Calculated properties

## reaction TaF4(NCO)(g) + e⁻ → TaF3(NCO)⁺(g) + F(g) + 2e⁻
CCSD(T)//ωB97X-D3(BJ) results
remark: not checked against measurements
thermodynamic energy threshold E_thr at 0 K: 13.11 eV